First-principles data

Task: estimate the DD-r2SCAN result for Mo on Ga's site in wurtzite GaN in P63mc (net spin 0 μB at charge +3 and 1 μB at charge +2) (remark: such values missed their lab check).
Answer: Franck–Condon relaxation energy in charge state +3 after a vertical transition from charge state +2 0.64 eV, HR factor, q = +3, starting at the q = +2 geometry 11, effective harmonic phonon energy of the q = +3 potential energy curve in the +3/+2 configuration coordinate diagram 52 meV, Franck–Condon relaxation energy in charge state +2 after a vertical transition from charge state +3 0.65 eV, HR factor, q = +2, starting at the q = +3 geometry 11 and effective harmonic phonon energy of the q = +2 potential energy curve in the +3/+2 configuration coordinate diagram 52 meV

Task: estimate the B3LYP-D4/C-PCM result for the first transition state in the aqueous cleavage of the Si-N bond of Si(NHSiH3)2(NH2)-NH2 (a cluster model of silicon nitride) by HF with H3O⁺ (3 further explicit waters, etchant at 1 mol/L, its parts already together, associative path; at this point: Si-F forms and 2 H transfers).
Answer: Si–N distance to the leaving group 1.897 angstrom, abs(ν$_{imag}$) 164 cm-1, Si-F distance (forming bond) 2.361 angstrom and angle θ between the incipient bond and the bond to the leaving group (LG) 172 degrees

Task: estimate the RPBE//rev-vdW-DF2 result for the elementary step RuF₃* → RuF₂* + F* on the Ru/Si-terminated (110) surface of RuSi in the CsCl structure type (remark: this method puts whole depositions too far uphill).
Answer: ΔE$_{r}$ (each adsorbed species calculated separately) -0.44 eV

Q: What does r2SCAN give for a substrate-free layer, 1.8 nm thick, parallel to the (111) plane of rhodium aluminide in Pm$\bar{3}$m, No. 221 (thickness 21 atomic layers, two Al-terminated surfaces, T = 300 K, I ∥ [1$\bar{2}$1]) (remark: not checked against measurements)?
A: The width-normalized ballistic conductance at ΔE$_{F}$ = -0.2 eV is 10.1 G₀/nm, the width-normalized ballistic conductance at ΔE$_{F}$ = -0.1 eV is 10.3 G₀/nm, the width-normalized ballistic conductance at ΔE$_{F}$ = +0.1 eV is 10.2 G₀/nm and the width-normalized ballistic conductance at ΔE$_{F}$ = +0.2 eV is 9.12 G₀/nm.

Q: What does transition-state theory on RPBE//r2SCAN+rVV10 give for the reaction GaCH3* → Ga* + CH3* (decomposition of an adsorbed fragment; the group's CH3 moves to a surface Si atom that is two bonds from its site) bridging the two atoms of one dimer (Si and Si) on otherwise clean Si(001)-2×1 (2.36 nm² cell) (remark: r2SCAN+rVV10 missed its lab check on barriers; the surface rearranged as it relaxed)?
A: The log10 of the rate coefficient in s⁻¹ for crossing the barrier from the path's starting point at 400 °C is 6.0, the log10 of the rate coefficient in s⁻¹ for crossing the barrier from the path's starting point at 600 °C is 7.5, the log10 of the rate coefficient in s⁻¹ for crossing the barrier from the path's starting point at 800 °C is 8.4 and the log10 of the rate coefficient in s⁻¹ for crossing the barrier from the path's starting point at 1000 °C is 9.1.

Q: What does rev-vdW-DF2//r2SCAN+rVV10 give for the reaction Ru(EtCp)2 → C14H17Ru* + H* (by C-H scission; Ru(EtCp)2 = bis(ethylcyclopentadienyl)ruthenium) at a full inhibitor layer of isopropanol (bound by iPrOH → C3H7O* + ½ H2; 3.8 per nm²) on clean (0001) surface of ruthenium (simulation cell cross-section 1.57 nm²) (remark: not checked against measurements; an unconfirmed saddle; the inhibitors move aside, over an unknown barrier)?
A: The ΔE$_{TS}$ (vs. separated reactants) is 0.79 eV, the transition-state energy relative to the adsorbed state is 1.34 eV and the shift of the transition-state energy by the inhibitor, inhibited less uninhibited surface, each at its best site is 2.63 eV.

Task: estimate the PBEsol on HSE06 geometries result for a V$_\text{O}$ center in monoclinic hafnium dioxide (charge +1, spin 1/2, on the O site with 3 Hf at a mean 2.08 Å, about C1 symmetry, nucleus: Hf with 7 O at 2.04 to 2.24 Å, 6.25 Å from the atom with the most spin).
Answer: local spin population from Voronoi analysis 0.005 electrons

Q: What does PBEsol give for cobalt aluminide in Pm$\bar{3}$m, No. 221 (remark: not checked against measurements)?
A: The ballistic conductance per cross-sectional area of the bulk crystal for [010] transport at 300 K is 0.486 ×10¹⁵ S/m².

Q: What does ωB97M-V//ωB97X-D3(BJ) give for the dissociation of SbO$_{2}$Br⁻ into SbOBr and O⁻ in the gas phase (remark: not checked against measurements)?
A: The energy of dissociation at 0 K is 4.12 eV.

Task: estimate the HSE06 ΔSCF on r2SCAN geometries result for the nearest metal to an H on metal at interstitial H (charge -1) in amorphous Ga-Zn oxide (Ga:Zn = 1:5) (remark: not checked against measurements; a learned potential made the glass; without the cell's charged background, about 0.2 eV higher per unit of positive charge; some sites include a lasting rearrangement of the glass; most sites probably have a lower form).
Answer: Zn 2p core-level shift (CLS) averaged over 7 Zn sites and referenced to the mean Zn binding energy in the defect-free film 0.16 eV, Zn 2p XPS binding-energy shift from the element's average in the defect-free film (lowest of 7 sites occupied by Zn) -0.15 eV and shift in Zn 2p core-electron binding energy (ΔCEBE) from the Zn average of the film without defects, maximum of 7 zinc sites 0.45 eV

Q: What does scalar-relativistic LDA give for an isolated pair of neutral Ca and Ta atoms (lowest electronic state found, relative to the separate atoms) (remark: not checked against measurements)?
A: The pair interaction energy at an interatomic distance of 0.7 Å is 605.8 eV, the pair interaction energy at an interatomic distance of 0.8 Å is 360.5 eV and the pair interaction energy at an interatomic distance of 0.9 Å is 219.1 eV.

Q: What does ωB97M-V//ωB97X-D3(BJ) give for gaseous HfCl3(NCMe) (name: (acetonitrile)trichlorohafnium) (remark: not checked against measurements)?
A: The adiabatic ionisation potential (AIP) is 5.80 eV.